Computed values

a-SiO2 slab with 4.1 surface OH per nm², SnCl4 adsorbed, lateral cell area: 1.45 nm² by rev-vdW-DF2//r2SCAN+rVV10 (remark: not checked against measurements; one patch of a glass that a learned potential made; the slab has a lower form) → molecular adsorption energy, E(surface + molecule) − E(surface) − E(molecule) -0.60 eV
amorphous InGaZnO4 quenched at 3 K/ps, metal with a share of the trapped electrons at an O vacancy holding one H (charge -1; with two electrons trapped on metals) by HSE06 ΔSCF on r2SCAN geometries (remark: not checked against measurements; a learned potential made the glass; without the cell's charged background, about 0.2 eV higher per unit of positive charge; most sites may ionize in a larger cell; some sites include a lasting rearrangement of the glass; most sites are probably less stable than at charge +1) → Ga 2p BE shift vs. the defect-free film's Ga mean (average of 14 Ga sites) -0.64 eV, lowest Ga 2p chemical shift from the mean gallium binding energy in the defect-free film (14 sites where the atom is gallium) -1.01 eV, Ga 2p core-level shift (CLS) from the mean Ga 2p BE of the defect-free film, maximum across the 14 sites that are Ga -0.34 eV
Ru (space group P63/mmc), jump of one solute Mg atom into a neighboring Ru vacancy, 2.64 Å jump with fractional vector 0.33, 0.67, 0.5 by RPBE + a wind-force scattering model (remark: the same calculation in r2SCAN missed its lab check; its sign is often wrong in transition metals) → electron-wind coefficient K = Z*_wind ρ for current along the jump (negative for a push along the electron flow) 43 μΩ-cm
Si, vanadium interstitial, N↑ − N↓ equivalent to 4 μB at q = +1 and 5 μB at q = 0 by HSE06 + one-dimensional multiphonon theory (remark: the spin is unsure; this level is far from its measurements; other routes probably dominate; such values missed their lab check badly, and real capture can be far faster) → direct NMP electron capture cross section, 300 K, charge state +1 5.5e-16 cm², direct NMP electron capture cross section, 150 K, charge state +1 5.3e-16 cm², direct NMP electron capture cross section, 450 K, charge state +1 6.5e-16 cm², electron capture coefficient Cn at room temperature by direct multiphonon capture, initial charge state +1 1.1e-08 cm³/s, activation energy of the electron capture cross-section near 300 K, charge state +1 0.01 eV
ferroelectric Pca2_1 Hf0.5Zr0.5O2(001) film sandwiched between Mo(110) electrodes under short-circuit conditions, 8 cation planes thick, ordered alloy, bcc Mo strained to fit the film, abrupt single-domain model, polarization counted from cubic fluorite, with 1 O added for each outermost cation at its top interface, at the bottom electrode by r2SCAN+rVV10 (remark: this method missed its lab check; includes any change in the interface's bonding) → ΔφBn on switching P from pointing toward the electrode to pointing away from it 0.18 eV, change in electron barrier height on polarisation reversal (away from the electrode minus towards it, rescaled to a thick film) 0.19 eV, λ_eff 0.015 Å
0.5 ML O(3-fold hollow)/Mo(110)-(2×1), C atom (in C6H13S; bonded to 2 H and 2 C; C-C 1.52 to 1.53 Å) of reacted HexSH (split into C6H13S (on Mo) and H (on Mo)), adsorption density 0.89 nm⁻² by r2SCAN+rVV10 (remark: other products may be lower) → smallest bond length d(C–H) 1.09 Å, maximum C–H bond length 1.10 Å, height above the topmost non-hydrogen atom of the adsorbate-free surface 3.3 Å
baddeleyite-type HfO2, Ca(Hf) center, net magnetization 0 μB (q = 0), 1 μB (q = -1), metastable geometry for q = -1 by HSE06 (remark: one charge is never the lowest (negative U); the carrier changes its orbital on the way; one vibration describes it poorly; from an extrapolated curve; such barriers missed their lab check, and real ones can be far lower) → electron capture barrier Eb (classical, CCD, initial charge state q = 0) 0.01 eV, Marcus electron-capture barrier, q = 0 0.02 eV
fluorinated wurtzite ZnO(10-10) with 11.9 F/nm², ligand transfer F* + Si(CH3)3(NMe2) → NMe2* + SiF(CH3)3, which hands NMe2 to a top Zn atom (originally bonded to 4 F and 1 O), lateral cell area of 1.34 nm² by rev-vdW-DF2//r2SCAN+rVV10 (remark: r2SCAN+rVV10 missed its lab check on barriers; a higher saddle may lie on the way; a spin crossing wasn't calculated; the barrier may be largely the molecule's release from another site; the path was followed in a higher electronic state; the surface is metastable, as it has a lower form) → intrinsic activation energy (relative to the adsorbed reactant) 1.52 eV, transition-state energy relative to the separated reactants 0.07 eV
surface-fluorinated β-Ga2O3(010), 11.6 F nm⁻², reaction Ga* + 3 F* → Ga vacancy + GaF3(g) at a top Ga atom (originally bonded to 3 F and 2 O), lateral cell area of 1.37 nm² by ωB97M-V//r2SCAN+rVV10 (remark: not checked against measurements; the surface is metastable, as it has a lower form) → etch product desorption energy 4.90 eV
a-In2O3, In atom (bonded to 6 O; 3.91 Å from the defect) at interstitial H (charge +1; as a hydroxyl; nearest metals In at 2.6 Å, In at 2.8 Å, In at 2.9 Å, In at 3.2 Å and In at 3.3 Å) by r²SCAN (remark: such values missed their lab check, which had only other elements; a learned potential made the glass) → ¹¹⁵In NQCC (C_Q) -74 MHz, electric-field-gradient (EFG) asymmetry η 0.77
wurtzite Al0.67Sc0.33N with Lu on 16.7% of the cation sites, stress-free, one quasi-random Al24Sc16Lu8N48 cell, lowest unconstrained path found for polarization reversal in 48 formula units by PBEsol (remark: not checked against measurements) → activation barrier for ferroelectric switching 26.1 meV per formula unit
germanium-doped P6₃mc GaN with 1.39% substitution on the nitrogen sublattice (6.1×10²⁰ dopant atoms/cm³), periodically doped with neutral impurities, r2SCAN cell parameters from before doping, excluding SOC by r²SCAN (remark: not checked against measurements) → calculated average energy above Ev of the dopant-induced gap band in the majority-spin channel 0.74 eV, calculated E_bottom(in-gap impurity band, majority spin) − EV 0.64 eV, calculated top of the spin-up (majority) in-gap impurity band, referenced to the valence band top 0.80 eV, occupied fraction of the impurity-derived majority-spin gap states 100 %, weight of the majority-spin in-gap impurity states on the Ge site 28 %, total projected weight on Ge's neighbors of the in-gap impurity states in the majority spin channel 23 %
reaction 3 IrF6(g) + 19/2 SiH3N(CH3)2(g) → Ir3Si5(s) + 9/2 SiF4(g) + 19/2 HN(CH3)2(g) + 19/2 H2(g) by optB88-vdW//rev-vdW-DF2 (remark: this method missed its lab check, putting depositions too far uphill) → reaction energy (electronic) -43.19 eV, reaction free energy at 200 °C with each gas at 1 bar -48.48 eV, reaction free energy at 300 °C with each gas at 1 bar -49.64 eV, reaction free energy at 400 °C with each gas at 1 bar -50.79 eV
a-Si3N4 slab terminated by NH2 (4.3 nm⁻²) and NH (4.3 nm⁻²), reaction N-H* + Hf(MeCp)2Me2 → N-Hf(MeCp)2Me* + CH4 (Hf(MeCp)2Me2 = dimethylbis(methylcyclopentadienyl)hafnium) at a full inhibitor layer of acetylacetone (enol) (bound by Hacac + NH2* → C5H7O2* + NH3; 3.4 per nm²), lateral cell area: 1.16 nm² by HSE06-D3(BJ)//r2SCAN+rVV10 (remark: not checked against measurements; from a constrained structure, not a true saddle; its edge-sharing tetrahedra may be unusually reactive; one patch of a glass that a learned potential made; the slab has a lower form) → transition-state energy relative to the separated reactants 7.85 eV, Ea from the adsorbed state 8.64 eV, ΔETS, inhibited minus uninhibited surface, each at its best site 7.87 eV
YAG (Y3Al5O12), Si(O) center by DD-RSH-CAM (remark: a further charge may be stable) → maximum stable charge state 6 e, q_min (lowest stable charge state) -2 e
Si segregated to the coincidence interface between Mo(110) and Ti(0001), 1 solute per 1.05 nm², 15:14 surface unit cell match, twist angle 0.4°, Ti strain 1.4% and -0.6% by r²SCAN (remark: this method missed its lab check; an idealized interface, with no sites tried inside the Ti; the partner has distorted; the host has moments that may be an artifact) → effect of solute on work of separation, per solute atom, Rice-Wang (positive = cohesion-enhancing, negative = embrittling), Mo-side fracture surface carrying the solute 0.22 eV, solute-induced change in work of separation, with the solute on the Mo side after fracture 0.03 J/m^2
wurtzite AlN with Si on 12.5% of the cation sites and compensating vacancies on 4.17% of the cation sites, stress-free, one quasi-random Al40Si6N48 cell, single domain by r2SCAN+rVV10 (remark: not checked against measurements) → elastic stiffness coefficient c11 (Voigt notation) 389 GPa, elastic stiffness coefficient c12 (Voigt notation) 132 GPa, elastic stiffness coefficient c13 (Voigt notation) 101 GPa, elastic stiffness coefficient c33 (Voigt notation) 363 GPa, elastic stiffness coefficient c44 (Voigt notation) 117 GPa
the reaction CH2NH* → CHNH* + H* on Al/Ni-terminated NiAl(110) by optB88-vdW//rev-vdW-DF2 (remark: not checked against measurements) → reaction energy for separately adsorbed reactants and products 0.09 eV
gas-phase oxidative addition CoCp(CO) + H2O → CoHCp(OH)(CO) by ωB97M-V//ωB97X-D3(BJ) → Eckart transmission coefficient at 100 °C for the highest-energy transition state of the singlet path 2.3, Eckart transmission coefficient at 200 °C for the highest-energy transition state of the singlet path 1.7, Eckart transmission coefficient at 300 °C for the highest-energy transition state of the singlet path 1.4, Eckart transmission coefficient at 400 °C for the highest-energy transition state of the singlet path 1.3
amorphous indium-zinc oxide (1:5 In:Zn), In atom (bonded to 6 O; 2.85 Å from the defect) at an O vacancy (charge +2; the missing O was bonded to 2 In and 2 Zn; nearest metals In at 1.8 Å, Zn at 2.2 Å, Zn at 2.5 Å, In at 2.9 Å and Zn at 3.2 Å) by r²SCAN (remark: not checked against measurements; a learned potential made the glass; without the cell's charged background, about 0.2 eV higher per unit of positive charge; with the core hole its sign may differ) → In 1s XPS binding energy shift (initial-state approximation) referenced to the mean of all In sites in the defect-free film -0.20 eV, change in the atom's initial-state In 1s binding energy on introducing the defect -0.26 eV
intermetallic RhAl (space group Pm-3m, No. 221), carbon trapped by the rhodium vacancy, 4 Al and 1 Rh around C, counting the energy to form the vacancy, diamond as the C source, removed Rh placed in a pure Rh reservoir by r²SCAN (remark: not checked against measurements) → solution energy E_sol excluding zero-point energy 5.14 eV
180° polarization domain wall on (10-10) in wurtzite-structure SiC, (10-10) inversion domain boundary, IDB* structure, εxx = εyy = +4% with z ∥ c by r²SCAN (remark: not checked against measurements) → domain wall energy density 378 mJ/m², ΔE‡ for a one-step displacement of the whole domain wall, per wall area 858.1 mJ/m², polarization change across the domain wall 353.0 μC/cm2
Co (space group Fm-3m), O-O pair (interstitial O), 108-site supercell, 4.30 Å apart, sharing no host neighbours, each O beside 6 Co, parallel moments by RPBE on rescaled r2SCAN geometries (remark: not checked against measurements) → binding energy (positive for attraction) -0.020 eV
homogeneous gas-phase protolytic reaction between MoO2Cl2 and H2O2 producing MoO2(OOH)Cl and HCl by ωB97X-D3(BJ) → length of the reacting Mo–Cl bond in the first reactant 2.24 Å, Mayer bond index for the Mo-Cl bond that reacts in the first reactant 1.00, Hirshfeld charge of Mo in the first reactant 0.89 e, length of the hydrogen–oxygen bond that reacts in the second reactant 0.97 Å, H–O Mayer bond order in the second reactant (reacting bond) 0.98
adlayer of TiCp on N/Ti-terminated TiN(100), simulation cell of 1.07 nm² in the surface plane by rev-vdW-DF2 (remark: lies above a mixture of thinner and denser layers in rev-vdW-DF2) → work function at a coverage of 1.9 per nm² 3.37 eV, layer-averaged Bader charge of the adsorbates at a surface density of 1.9 nm⁻² 0.30 e
zinc sulfide ZnS (space group F-43m, No. 216), 1/2[1-10](111) slip, shuffle-set slip, 2×10²⁰ conduction electrons per cubic centimeter by r²SCAN → Burgers vector magnitude of the slip 3.812 Å
the reactant complex of the gas-phase protolysis BCl3 + NH3 → BCl2NH2 + HCl, singlet by PW6B95-D3(BJ)//ωB97X-D3(BJ) (remark: not checked against measurements) → H − H(separated reactants) at 298 K -94.7 kJ/mol
Pt (space group Fm-3m, No. 225), freestanding 0.39-nm-thick (100)-oriented thin film, 2 atomic layers thick, [001] transport direction, T = 300 K by r2SCAN on rescaled PBEsol geometries (remark: not checked against measurements) → ballistic conductance divided by width (Gb/W) 8.50 G₀/nm, ballistic conductance normalised to cross-sectional area 1.67 ×10¹⁵ S/m², ballistic conductance per area normalized to the bulk value 0.808, σ/σ_bulk (same constant τ) 0.617
hcp Ru(11-20) under a thin melt-quenched SiC layer, layer of 45 atoms per nm², mean of 2 samples, 80 Å² surface cell by r²SCAN (remark: not checked against measurements; a learned potential made the layer) → k∥-conserving fraction of electron reflection 0.50, interband reflection fraction for electrons 0.58
tetragonal P42/nmc HfO2 with Y substituting 12.5% of the cation sites and F substituting 6.25% of the anion sites, cell and ions relaxed to zero stress, single Hf28Y4O60F4 SQS cell by r2SCAN+rVV10 (remark: this method missed its lab check; the tetragonal cell is distorted, and is tetragonal only on average; linear only in small fields) → average clamped static dielectric constant 34.5, lowest principal low-frequency permittivity at constant strain, electronic plus ionic 20.4, intermediate principal static dielectric constant (strain-clamped) 33.5, largest principal static dielectric constant at fixed strain 49.6
amorphous indium gallium zinc oxide with an atomic ratio of In:Ga:Zn = 2:2:1, O atom (of a hydroxyl; neighbours Zn at 1.99 Å (which has 4 O), In at 2.15 Å (6 O); H at 0.986 Å; 0.99 Å from the defect) at interstitial H (charge +1; as a hydroxyl; nearest metals Zn at 2.3 Å, Zn at 2.5 Å, In at 2.7 Å, Ga at 2.9 Å and Ga at 3.0 Å) by r²SCAN (remark: not checked against measurements; a learned potential made the glass; includes a lasting rearrangement of the glass; without the cell's charged background, about 0.2 eV higher per unit of positive charge; with the core hole its sign may differ) → O 1s XPS binding energy shift (initial-state approximation) referenced to the mean of all O sites in the defect-free film 0.06 eV, change in the atom's initial-state O 1s binding energy on introducing the defect 0.23 eV
P at the Σ3(111)[1-10] coherent twin boundary in fcc Ir, sitting substitutionally on Ir positions, solute excess counted as 1.3 solute atoms per nm² by LAK + Landauer transport (remark: the same calculation in r2SCAN missed its lab check on pure metals' clean boundaries; may not be converged) → ΔγGB (specific resistance change from the clean GB) 0.118 fΩ m², resistance–area product (RA) 0.217 fΩ m², mean electron reflectivity 28.8 %, areal Landauer conductance 1.324 ×10¹⁵ S/m²